Simulation summary

With HSE, we obtain for a neutral Au interstitial in BaAuIn3 in I4mm (25-atom cell) a density of states N(E) averaged over approximately E_F ± 0.4 eV of 0.334 states/eV per atom.
Calculations on Pt on the Ir site (next to 10 Ir and 2 Rh) in cubic RhIr7 in Fm-3m (substituted fraction x = 1/28) with TM yield a density of states N(E) averaged over approximately E_F ± 0.4 eV of 1.009 states/eV per atom.
Calculations on C on the As site (site 7 of 8) in monoclinic Al3InB4As8 in Cm (substituted fraction x = 1/24) with GGA-PBEsol (remark: doubtful: it relaxed to a cell whose proportions differ from the given one's by over 8%) yield a density of states N(E) averaged over approximately E_F ± 0.4 eV of 0.100 states/eV per atom.
Calculations on Sb substituting for Se (site 4 of 5) in Zr2Pt3Se10 in P-3m1 (1 in 30) with GFN1-xTB (tight binding) (remark: doubtful: it relaxed to a cell whose proportions differ from the given one's by over 8%) yield a density of states N(E) averaged over approximately E_F ± 0.4 eV of 0.773 states/eV per atom.